{"formula": "GeMgO6Ti2", "sg": "R3", "xc": "WC", "remark": "doubtful: it includes the strain energy of another functional's geometry", "energy of mixing from MgTiO3 and GeTiO3 in the R-3 structure [meV/atom]": 66.36}